DFT results

formula & system & theory & remark & TS energy relative to separated reactants [eV] & E$_{TS}$ − E$_{IS}$, with the adsorbed state as initial state (IS) [eV] & ΔE$_r$ for forming the adsorbed products from the non-interacting reactants [eV] & reaction energy including product desorption, relative to the separated reactants [eV] \\
\hline
amorphous Si$_3$N$_4$ surface with 4.3 NH$_2$ nm⁻² and 4.3 NH nm⁻² & reaction [C5H7O2]* + MoCl5 → Cl* + [C5H7O2]MoCl4 at a full inhibitor layer of acetylacetone (enol) (bound by Hacac + NH2* → C5H7O2* + NH3; 3.4 per nm²), less one molecule per cell,, surface cell area 1.16 nm² & rev-vdW-DF2//r²SCAN+rVV10 & not checked against measurements; its edge-sharing tetrahedra may be unusually reactive; one patch of a glass that a learned potential made; the slab has a lower form & 1.79 & 3.16 & -0.14 & -0.72 \\